r²SCAN gives a (10-10)-oriented surface of Ba10Al3Ge7 (barium aluminum germanide) (P6_3/mcm, no. 193) (2 Ge termination above 2 Ba) a mean in-plane tensile surface stress of 0.0 N/m. r²SCAN gives a (100)-oriented surface of HfTaC2 (hafnium tantalum carbide) (P4/mmm, no. 123) (a half-occupied layer of HfC termination above TaC) a mean in-plane tensile surface stress of 1.6 N/m. r2SCAN+rVV10 predicts that the (110) surface of K3AuO (Pm-3m) (ending in half a plane of K over KAuO) (remark: The ionisation energy lies outside the usual range, so it may be wrong) has a mean in-plane tensile surface stress of 0.3 N/m. r²SCAN gives a (100)-oriented surface of AgTiO(AsO4) (C2/c, no. 15) (O termination above O and AgTiOAs) a mean in-plane tensile surface stress of 1.4 N/m. r²SCAN predicts that D023 TiAl3 (114) (I4/mmm, no. 139) (TiAl3 termination above TiAl3) has a mean in-plane tensile surface stress of 2.3 N/m. r2SCAN+rVV10 predicts that a (010)-oriented surface of CsCu2Sc3Te6 (cesium copper scandium telluride) (C2/m, no. 12) (CsCu2Sc3Te6 termination above CsCu2Sc3Te6) has a mean in-plane tensile surface stress of 0.1 N/m. r²SCAN predicts that intermetallic Rh3ZnIn3 (01-12) (R-3m, no. 166) (a half-occupied layer of Rh2In2 termination above RhZnIn) has a mean in-plane tensile surface stress of 2.0 N/m. r²SCAN gives the (100) surface of Ru2Si (Pnma) (ending in Si over Ru) a mean in-plane tensile surface stress of 2.0 N/m. r²SCAN gives a (100)-oriented surface of ZnTa2O6 (zinc tantalum oxide) (P4_2/mnm, no. 136) (3 O termination above ZnTa2) a mean in-plane tensile surface stress of -1.1 N/m. r²SCAN predicts that the (110) surface of C15 CaAl2 (Fd-3m) (ending in half a plane of Al over CaAl) has a mean in-plane tensile surface stress of 0.5 N/m. r²SCAN gives the (0001) surface of BaCu2SnS4 (P3121) (ending in half a plane of Ba over S) a mean in-plane tensile surface stress of 0.5 N/m. r²SCAN predicts that intermetallic ZrRuRhAl (110) (F-43m, no. 216) (ZrRuRhAl termination above ZrRuRhAl) has a mean in-plane tensile surface stress of 3.5 N/m. r²SCAN gives the (001) surface of DyZn2 (Imma) (ending in 2 Zn over Dy) a mean in-plane tensile surface stress of 0.1 N/m. r2SCAN+rVV10 predicts that a (010)-oriented surface of Hg2ZnSe3 (mercury zinc selenide) (Cc, no. 9) (Se termination above HgZnSe) has a mean in-plane tensile surface stress of 0.5 N/m. r2SCAN+rVV10 gives the (10-2) surface of RbBiSiS4 (P21/c) (ending in Bi over 2 S) a mean in-plane tensile surface stress of 0.0 N/m. r²SCAN gives NiAs-type PtSb (10-11) (P6_3/mmc, no. 194) (a half-occupied layer of Pt termination above Sb) a mean in-plane tensile surface stress of 0.4 N/m. r²SCAN predicts that a (101)-oriented surface of YRu2Si2 (yttrium ruthenium silicide) (I4/mmm, no. 139) (Si termination above Ru) has a mean in-plane tensile surface stress of 1.7 N/m. r²SCAN predicts that MnCN2 (11-20) (R-3m, no. 166) (MnCN2 termination above MnCN2) has a mean in-plane tensile surface stress of 0.6 N/m. r²SCAN predicts that a (110)-oriented surface of TiTaN2 (titanium tantalum nitride) (P4/mmm, no. 123) (TiTaN2 termination above TiTaN2) has a mean in-plane tensile surface stress of 5.8 N/m. r2SCAN+rVV10 predicts that the (101) surface of GeVTe3 (P-1) (ending in Te over Ge) has a mean in-plane tensile surface stress of 0.4 N/m. r²SCAN gives intermetallic Pt2CuAl (001) (P4/mmm, no. 123) (a half-occupied layer of CuAl termination above 2 Pt) a mean in-plane tensile surface stress of 0.9 N/m. r²SCAN gives the (201) surface of InNb2O6 (C2/m) (ending in O over O and InNb2O2) a mean in-plane tensile surface stress of 1.6 N/m. r²SCAN predicts that intermetallic ThZn4 (001) (I4/mmm, no. 139) (a half-occupied layer of Zn termination above Zn) has a mean in-plane tensile surface stress of 0.7 N/m. r²SCAN predicts that a (131)-oriented surface of Y6S5 (yttrium sulfide) (C2/m, no. 12) (Y6S5 termination above Y6S5) has a mean in-plane tensile surface stress of 1.5 N/m. r2SCAN+rVV10 predicts that a (10-14)-oriented surface of TlNdTe2 (thallium neodymium telluride) (R-3m, no. 166) (Te termination above TlNd) (remark: 4f levels left out) has a mean in-plane tensile surface stress of 0.3 N/m. r2SCAN+U predicts that the (100) surface of SrFe(AsO4)2 (C2/m) (ending in O over O and As) has a mean in-plane tensile surface stress of 0.7 N/m. r²SCAN gives the (011) surface of Ti3B4 (Immm) (ending in half a plane of Ti over Ti and B) a mean in-plane tensile surface stress of 1.3 N/m. r²SCAN predicts that a (131)-oriented surface of LaNiGe2 (lanthanum nickel germanide) (Cmcm, no. 63) (Ni termination above Ge) has a mean in-plane tensile surface stress of 0.7 N/m. r2SCAN+rVV10 predicts that Sc5SbTe5 (001) (C2/m, no. 12) (a half-occupied layer of Te termination above ScTe) has a mean in-plane tensile surface stress of 0.5 N/m. r2SCAN+rVV10 gives the (001) surface of BaCu2Te2 (Pnma) (ending in Ba over Te) a mean in-plane tensile surface stress of 0.0 N/m. r²SCAN gives intermetallic GdRh2 (100) (Fd-3m, no. 227) (a half-occupied layer of Rh termination above Gd) a mean in-plane tensile surface stress of 2.1 N/m. r²SCAN gives ordered Mg0.125Zn0.875Se (100) (F-43m, no. 216) (a half-occupied layer of Zn termination above 4 Se) a mean in-plane tensile surface stress of -0.3 N/m.